Simulation summary

According to PET-OMAD-S (machine-learned potential), Au2CaIn in Fm-3m has a B_0 of 74 GPa.